{"compound": "HfO2", "space_group": "P42/nmc", "system": "P on Hf's site", "method": "DFT-HSE06", "remark": "this charge state isn't settled", "d_NN(P–O) at q = +1 [Å]": 1.56, "displacement of P from the lattice site in charge state +1 [Å]": 0.00, "d_NN(P–O) at q = -1 [Å]": 1.62, "displacement of P from the lattice site in charge state -1 [Å]": 0.68, "d_NN(P–O) at q = -3 [Å]": 1.72, "displacement of P from the lattice site in charge state -3 [Å]": 1.04}
{"compound": "methylated amorphous SiO₂ as a model for SiOCH, with 2.8 Si–CH₃ nm⁻² and 1.4 OH nm⁻²", "system": "reaction [C4H6O2]H* + RuO4 → [C4H6O2]ORuO2(OH)* at a full inhibitor layer of butanoic acid (bound by nPrCOOH + OH* → C4H7O2* + H2O; 0.7 per nm²), 1.45 nm² cell, gas at 10 Pa", "method": "transition-state theory on HSE06-D3(BJ)//r²SCAN+rVV10", "remark": "not checked against measurements; its electronic state is in doubt; one patch of a glass that a learned potential made; the slab may have a lower form; with estimated vibrations", "Arrhenius activation energy of the reaction from the adsorbed state at 250 °C [eV]": 0.89, "decadic logarithm of the rate coefficient in s⁻¹ for reaction out of the adsorbed state at 250 °C": 3.6, "common logarithm of the rate coefficient for the reverse process (per second) at 250 °C": -7.5, "log10 of the forward rate per site in s⁻¹ at 250 °C, ignoring the reverse reaction": -4.1}
{"compound": "gaseous CuCl(N2)", "system": "name: chloro(dinitrogen)copper", "method": "ωB97M-V//ωB97X-D3(BJ)", "N(2p) character of the attached electron's orbital at the anion's equilibrium geometry [%]": 84, "Cu(4s) character of the attached electron's orbital at the anion's equilibrium geometry [%]": 7, "portion of the geometry-optimised anion's extra-electron orbital falling outside the shells occupied in the free atoms [%]": 6, "RMS orbital radius of the additional electron in the relaxed negative ion [Å]": 1.7}
{"compound": "isolated neutral As–Zr diatomic system", "system": "lowest electronic state found, relative to the separate atoms", "method": "scalar-relativistic PBE0", "remark": "not checked against measurements", "pair potential V(r) at r = 1.3 Å [eV]": 44.27, "pair potential V(r) at r = 1.4 Å [eV]": 28.82, "pair potential V(r) at r = 1.5 Å [eV]": 17.95, "pair potential V(r) at r = 1.6 Å [eV]": 10.59, "pair potential V(r) at r = 1.8 Å [eV]": 1.799, "pair potential V(r) at r = 2 Å [eV]": -2.038}
{"compound": "amorphous Si₄₀O₇₀ cell representing SiOₓ at x = 1.75", "system": "one Ar atom, at one cell's lowest site, centred 3.17 Å from the nearest atom of the undisturbed glass, closest contact Ar to O 3.24 Å, at rest", "method": "r²SCAN+rVV10", "remark": "the glass is a bond-switching model", "QTAIM charge of Ar [e]": 0.00, "maximum atomic displacement of the glass [Å]": 0.08, "energy cost of deforming the glass [eV]": 0.00}
{"compound": "In-Ga-Zn oxide (amorphous, 5:1:3 metal atomic ratio)", "system": "O atom (neighbours Zn at 1.94 Å (which has 4 O), In at 2.16 Å (6 O), In at 2.17 Å (6 O), In at 2.23 Å (6 O)), defect-free, quenched sample 4", "method": "LAK ΔSCF on r²SCAN geometries", "remark": "not checked against measurements; a learned potential made the glass", "O 1s XPS binding energy shift vs. the mean over O atoms in the defect-free film [eV]": 0.07}
{"compound": "CH₃NC(CH₃)NCH₂ on the Ru/Si-terminated CsCl-type RuSi(110) surface", "method": "detailed balance with unit sticking on rev-vdW-DF2", "remark": "this method missed its lab check on binding energies", "log10 of the desorption rate constant in s⁻¹ at 200 °C": -5.1, "log10 of the desorption rate constant in s⁻¹ at 300 °C": -0.9, "log10 of the desorption rate constant in s⁻¹ at 400 °C": 2.1}
{"compound": "cubic elemental tantalum", "space_group": "Im3̄m", "system": "randomly located carbon interstitial defects (C_i), 3.0 per 100 lattice sites", "method": "DFT-PBEsol", "shortest C–C distance [Å]": 3.84, "closest C···Ta contact [Å]": 2.04, "shortest Ta–Ta distance [Å]": 2.63}
{"compound": "bare Cu(111)", "system": "band of the C-C stretch of CH bonded to two C (mixed with the C-C stretch of CH bonded to two C and Cu; the 2nd highest in wavenumber of 3 such; one mode per cell) at the reacting site after the step aniline → NHPh* + H* (aniline dissociates at a bond to H), 0.9 nm² cell", "method": "DFT-PBEsol", "remark": "the product may have lower forms", "mean internuclear distance r of the bonds taking part in the stretch [Å]": 1.400}
{"compound": "vanadium on Mo's site in free-standing monolayer MoS2 (2H) under 2% biaxial compression", "method": "DFT-HSE06", "remark": "such sites, shapes and spins missed their lab check", "total magnetic moment (spin only) in charge state -1 [μB]": 0.0, "minimum V–S distance for defect charge -1 [Å]": 2.32, "Bader charge of the V atom in charge state -1 [e]": 1.44}
{"compound": "cubic Al₂Sc", "space_group": "Fd3̄m", "system": "Sc–vacancy pair on the Al sublattice", "method": "RPBE", "remark": "not checked against measurements", "binding energy E_b for Al vacancy and Sc on Al's site (isolated defects minus complex) [eV]": 0.37}
{"compound": "the gas-phase dissociative electron attachment e⁻ + AlCl2(NHMe) → AlCl2 + NHMe⁻", "method": "ωB97M-V//ωB97X-D3(BJ)", "remark": "not checked against measurements", "E_th (thermochemical, 0 K) [eV]": 3.93}